{"compound": "(CH3)2NNH2* → N(CH3)2* + NH2* on Ru(0001)", "method": "rev-vdW-DF2", "remark": "this method missed its lab check", "activation barrier from the adsorbed reactant [eV]": 0.34, "energy of the transition state relative to the gas-phase reactant [eV]": -1.47}
{"compound": "the reaction MoO2F2* → MoOF2* + O* on Mo(110) precovered with 10.7 H per nm²", "system": "1.12 nm² cell", "method": "RPBE//rev-vdW-DF2", "remark": "only an estimate, as no saddle converged", "activation barrier from the adsorbed reactant [eV]": 0.27, "energy of the transition state relative to the gas-phase reactant [eV]": -1.65}